Simulation summary

| Compound | Symmetry | Method | Elastic Debye temperature [K] |
|---|---|---|---|
| ordered Si<sub>0.5</sub>Sn<sub>0.5</sub> | No. 186 | r²SCAN | 335.9 |